{"formula": "AgY4La", "sg": "P4/mmm, #123", "case": "Cd replacing Ag (CdAg), 1 in 4", "xc": "DFT (r2SCAN)", "substitution energy [eV]": -0.16}
{"formula": "La2PtGe3", "sg": "Pmm2", "case": "Sr substituting for La (next to 8 Ge and 4 Pt), 1 in 8", "xc": "DFT (PBEsol)", "substitution energy [eV]": 0.73}
{"formula": "Cu2Au3Ge", "sg": "P4/mmm, #123", "case": "As replacing Ge (AsGe), 1 in 4", "xc": "r2SCAN+SOC", "remark": "doubtful", "substitution energy [eV]": 0.18}
{"formula": "Al2Ir3Mn", "sg": "P4/mmm, #123", "case": "Sn replacing Al (SnAl), 1 in 8", "xc": "DFT (r2SCAN)", "substitution energy [eV]": 2.59}